Calculated properties

Crystal  Symmetry  Functional  Result
ScTa₆Ge  Cmcm  r2SCAN  volume 18 Å³ per atom
GaHfF₇  Pmna  r2SCAN+rVV10  volume 12 Å³ per atom
La₂Fe₃Sn₅  P4/mnc  r2SCAN  enthalpy of formation -0.3 eV/atom
MgSnO  I4/mmm  r2SCAN+rVV10  enthalpy of formation -1.7 eV/atom
CaLaMgTaO6  Pc  r2SCAN  compression modulus 154 GPa
AuSn₂SiAs₃  Pbam  r2SCAN+rVV10  crystallographic density D_x 6.97 g cm⁻³; energy relative to competing phases 30 meV per atom; energy of cohesion 3.63 eV/atom; DOS(E_F) 0.19 per eV per atom
Sn₃SbAs  R-3m  r2SCAN+rVV10  crystallographic density D_x 6.79 g cm⁻³; energy relative to competing phases 31 meV per atom; energy of cohesion 3.27 eV/atom; DOS(E_F) 0.36 per eV per atom
Bi₂ZrO₅  Fdd2  r2SCAN+rVV10  crystallographic density D_x 7.78 g cm⁻³; energy relative to competing phases 65 meV per atom; energy of cohesion 5.37 eV/atom
Fe₇Al₈  C222₁  PBEsol  volume 13 Å³ per atom
BiRuO₄  P-1  HSE06  calculated smallest direct band-gap energy E_g,dir 2.12 eV; crystallographic density D_x 7.02 g cm⁻³
GaSb₂  R-3m  r2SCAN+rVV10  magnetic moment per atom 0.0 Bohr magnetons per atom
FeZnGa  P-3m1  LDA  spin-spiral twist rate from the generalised Bloch theorem 0 ° per nm